First-principles data

formula, symmetry, case, method, electronic DOS in a window of about ±0.4 eV centered on the Fermi energy [states/eV per atom]
intermetallic Pt2CuAl, #139, "Va(Cu)^× defect, 32-atom cell", M06-SX, 0.182